Calculated properties

PET-MAD-S 1.6 (machine-learned potential) gives Pb$_{2}$TiSnO$_{6}$ [P4/mmm] (P4/mmm ordering, 67% unlike pairs) an energy relative to the ordered Fm$\bar{3}$m structure of 7.624 meV atom⁻¹. PW91 predicts that BST50 [P4/mmm] (P4/mmm ordering, 33% unlike pairs) (remark: doubtful: it includes the strain energy of another functional's geometry) has an energy relative to the ordered Fm$\bar{3}$m structure of -6.691 meV atom⁻¹. PBEsol+U gives BaCaTi$_{2}$O$_{6}$ [P4/mmm] (P4/mmm ordering, 33% unlike pairs) (remark: doubtful: it includes the strain energy of another functional's geometry) an energy relative to the ordered Fm$\bar{3}$m structure of -15.84 meV atom⁻¹. revPBE predicts that Ca2TiSiO6 [P4/mmm] (P4/mmm order with 67% unlike pairs) (remark: doubtful: it includes the strain energy of another functional's geometry) has an energy relative to the ordered Fm$\bar{3}$m structure of 26.75 meV atom⁻¹. r2SCAN meta-GGA gives Ba2ScSbO6 [P4/mmm] (P4/mmm order with 33% unlike pairs) an energy relative to the ordered Fm$\bar{3}$m structure of 89.92 meV atom⁻¹. PBEsol+D3 predicts that Cs2NaBiI6 [P4/mmm] (P4/mmm order with 33% unlike pairs) (remark: doubtful: it includes the strain energy of another functional's geometry) has an energy relative to the ordered Fm$\bar{3}$m structure of 67.76 meV atom⁻¹. DFT (PBE) gives Ba$_{2}$ScNbO$_{6}$ [P4/mmm] (P4/mmm ordering, 67% unlike pairs) (remark: doubtful: it includes the strain energy of another functional's geometry) an energy relative to the ordered Fm$\bar{3}$m structure of 19.14 meV atom⁻¹. DFT (PBE) gives ScPb$_{2}$SbO$_{6}$ [P4/mmm] (P4/mmm ordering, 67% unlike pairs) an energy relative to the ordered Fm$\bar{3}$m structure of 38.69 meV atom⁻¹. DFT (PBE) gives Ni$_{2}$MnIn [P4/mmm] (remark: doubtful) an energy relative to the ordered Fm$\bar{3}$m structure of 25.53 meV atom⁻¹. rigid-ion Morse (force field) gives BaSrZr$_{2}$O$_{6}$ [P4/mmm] (P4/mmm ordering, 33% unlike pairs) an energy relative to the ordered Fm$\bar{3}$m structure of -1.759 meV atom⁻¹. PET-OMat-S+D3(BJ) (machine-learned potential) gives Sr$_{2}$ZrTiO$_{6}$ [P4/mmm] (P4/mmm ordering, 67% unlike pairs) an energy relative to the ordered Fm$\bar{3}$m structure of 13.37 meV atom⁻¹. MACE-MPA-0 (machine-learned potential) predicts that Li$_{2}$CaSi [P4/mmm] (P4/mmm ordering, 67% unlike pairs) has an energy relative to the ordered Fm$\bar{3}$m structure of 229.8 meV atom⁻¹.